intermetallic TiMoNiCo5 in Pmm2 was studied in EAM (force field), where its average volume per atom equals 12.4 A^3/atom.
Co2FeSi in Fm-3m (+3.6% shear strain between [001] and [110]) was studied in GGA-PBEsol, where its average nearest-neighbor distance ⟨dNN⟩ equals 2.358 angstrom, its shortest center-to-vertex distance in the Co coordination polyhedron equals 2.356 angstrom and its longest Co bond length in the first coordination shell equals 2.447 angstrom.